Calculated properties

## HoInO3 (P6_3cm)
r²SCAN+rVV10 results
crystallographic density D_x: 7.92 g cm⁻³
E_hull (compound itself excluded from the hull): 10 meV per atom

## L12 Ti3Al
DFT-r2SCAN results
crystallographic density D_x: 4.27 g cm⁻³
D(E_F): 0.95 per eV per atom
experiment: Ti3Al (P63/mmc): density 4.2 g/cm³

## Fe3CoB4 (Pm)
DFT-r2SCAN results
crystallographic density D_x: 7.03 g cm⁻³
E_hull (compound itself excluded from the hull): 30 meV per atom
atomisation energy per atom: 5.68 eV/atom
D(E_F): 0.41 per eV per atom

## Mg3Os2P2 (Cmcm)
DFT-r2SCAN results
crystallographic density D_x: 7.57 g cm⁻³
atomisation energy per atom: 4.34 eV/atom
D(E_F): 0.304 per eV per atom

## ZrWRe (Imma)
DFT-r2SCAN results
crystallographic density D_x: 14.23 g cm⁻³
E_hull (compound itself excluded from the hull): 2 meV per atom
atomisation energy per atom: 7.36 eV/atom
D(E_F): 0.56 per eV per atom

## Ba2Ag2Te3 (C2/m)
r²SCAN+rVV10 results
crystallographic density D_x: 6.24 g cm⁻³
E_hull (compound itself excluded from the hull): 32 meV per atom
atomisation energy per atom: 3.82 eV/atom

## Sr2F5 (Ibam)
DFT-r2SCAN results
crystallographic density D_x: 4.58 g cm⁻³
E_hull (compound itself excluded from the hull): 32 meV per atom
atomisation energy per atom: 4.75 eV/atom
D(E_F): 0.10 per eV per atom

## Co2RuGa (Fm-3m)
DFT-r2SCAN results
crystallographic density D_x: 9.64 g cm⁻³
E_hull (compound itself excluded from the hull): 86 meV per atom
atomisation energy per atom: 4.73 eV/atom
D(E_F): 0.25 per eV per atom

## Ti4ON (P2/m)
DFT-r2SCAN results
crystallographic density D_x: 5.03 g cm⁻³
E_hull (compound itself excluded from the hull): 16 meV per atom
atomisation energy per atom: 6.10 eV/atom
D(E_F): 0.45 per eV per atom

## Zr2RuGa3 (Pm)
DFT-r2SCAN results
crystallographic density D_x: 7.83 g cm⁻³
E_hull (compound itself excluded from the hull): 86 meV per atom
atomisation energy per atom: 4.96 eV/atom
D(E_F): 0.53 per eV per atom

## HfSnO4 (P2/c)
DFT-r2SCAN results
crystallographic density D_x: 8.27 g cm⁻³
E_hull (compound itself excluded from the hull): 29 meV per atom
atomisation energy per atom: 6.30 eV/atom

## CaNi3Cu2 (P6/mmm)
revTPSS results
crystallographic density D_x: 7.02 g cm⁻³
D(E_F): 0.74 per eV per atom

## columbite-type NiV2O6 (Pbcn)
r²SCAN+U results
crystallographic density D_x: 4.81 g cm⁻³
E_hull (compound itself excluded from the hull): 7 meV per atom

## Mn4O7 (P-1)
DFT-r2SCAN results
crystallographic density D_x: 5.03 g cm⁻³
E_hull (compound itself excluded from the hull): 16 meV per atom
atomisation energy per atom: 5.01 eV/atom

## SrNiGe2 (Cmcm)
DFT-r2SCAN results
crystallographic density D_x: 6.14 g cm⁻³
E_hull (compound itself excluded from the hull): -9 meV per atom
atomisation energy per atom: 4.09 eV/atom
D(E_F): 0.51 per eV per atom

## Sr6CdZr(BO3)6 (R-3)
DFT-r2SCAN results
crystallographic density D_x: 4.45 g cm⁻³
E_hull (compound itself excluded from the hull): 0 meV per atom
atomisation energy per atom: 6.30 eV/atom

## scheelite-type AgTcO4 (I4_1/a)
r²SCAN+rVV10 results
crystallographic density D_x: 5.69 g cm⁻³
E_hull (compound itself excluded from the hull): -166 meV per atom
atomisation energy per atom: 4.78 eV/atom

## WRu4Ga3 (R-3m)
DFT-r2SCAN results
crystallographic density D_x: 11.95 g cm⁻³
E_hull (compound itself excluded from the hull): -69 meV per atom
atomisation energy per atom: 5.55 eV/atom
D(E_F): 0.306 per eV per atom

## Zr3O3N2 (Cmcm)
r²SCAN+rVV10 results
crystallographic density D_x: 5.09 g cm⁻³
E_hull (compound itself excluded from the hull): 30 meV per atom
atomisation energy per atom: 7.45 eV/atom

## HfTiZnN (P6_3mc)
DFT-r2SCAN results
crystallographic density D_x: 8.87 g cm⁻³
E_hull (compound itself excluded from the hull): 121 meV per atom
atomisation energy per atom: 5.40 eV/atom
D(E_F): 0.42 per eV per atom

## LaPd2Al3 (P6/mmm)
DFT-r2SCAN results
crystallographic density D_x: 6.45 g cm⁻³
E_hull (compound itself excluded from the hull): -41 meV per atom
atomisation energy per atom: 4.70 eV/atom
D(E_F): 0.43 per eV per atom

## Sc2TeSe2 (Fddd)
r²SCAN+rVV10 results
crystallographic density D_x: 4.81 g cm⁻³
E_hull (compound itself excluded from the hull): 16 meV per atom
atomisation energy per atom: 5.05 eV/atom

## Ni3Cu (I4/mmm)
DFT-r2SCAN results
crystallographic density D_x: 9.31 g cm⁻³
E_hull (compound itself excluded from the hull): 41 meV per atom
atomisation energy per atom: 4.41 eV/atom
D(E_F): 0.83 per eV per atom

## GeSb4Se7 (P-3m1)
r²SCAN+rVV10 results
crystallographic density D_x: 5.85 g cm⁻³
E_hull (compound itself excluded from the hull): 25 meV per atom
atomisation energy per atom: 3.10 eV/atom

## Ba3Fe2WO9 (P6_3/mmc)
r²SCAN+U results
crystallographic density D_x: 6.95 g cm⁻³
E_hull (compound itself excluded from the hull): 29 meV per atom

## BeGaAlTe4 (I-4)
DFT-r2SCAN results
crystallographic density D_x: 5.03 g cm⁻³
E_hull (compound itself excluded from the hull): 2 meV per atom
atomisation energy per atom: 3.24 eV/atom

## Au2Cd3In (P3m1)
DFT-r2SCAN results
crystallographic density D_x: 10.66 g cm⁻³
E_hull (compound itself excluded from the hull): 94 meV per atom
atomisation energy per atom: 2.21 eV/atom
D(E_F): 0.32 per eV per atom

## LaSiTe3 (P21/c)
DFT-r2SCAN results
crystallographic density D_x: 5.56 g cm⁻³
E_hull (compound itself excluded from the hull): -3 meV per atom
atomisation energy per atom: 4.10 eV/atom

## In3Se2 (R-3m)
DFT-r2SCAN results
crystallographic density D_x: 5.86 g cm⁻³
E_hull (compound itself excluded from the hull): 145 meV per atom
atomisation energy per atom: 2.85 eV/atom
D(E_F): 0.31 per eV per atom

## In7AlAs8 (F-43m)
r²SCAN+rVV10 results
crystallographic density D_x: 5.42 g cm⁻³
E_hull (compound itself excluded from the hull): 8 meV per atom
atomisation energy per atom: 3.31 eV/atom

## ZrNb5C4 (C2/m)
DFT-r2SCAN results
crystallographic density D_x: 7.43 g cm⁻³
E_hull (compound itself excluded from the hull): 85 meV per atom
atomisation energy per atom: 7.44 eV/atom
D(E_F): 0.40 per eV per atom

## sulvanite-type Cu3VTe4
DFT-r2SCAN results
crystallographic density D_x: 6.06 g cm⁻³
E_hull (compound itself excluded from the hull): -49 meV per atom
atomisation energy per atom: 3.48 eV/atom